1. Ca2Mg4Zn in R-3m, (0001) surface, 22.2 Å film: HSEsol work function φ 3.87 eV
2. CaY2Pd in P4/mmm, (110) surface, 10.0 Å film: TM work function φ 3.04 eV
3. LaPdAuGe$_{2}$, slab model of the (100) surface, thickness: approx. 9 Å, indexing: ordered cell: GGA-PBEsol work function φ 4.10 eV
4. ZrMoSi in Pnma, (001) slab, d$_{slab}$ = 16.3 Å: r²SCAN work function φ 4.09 eV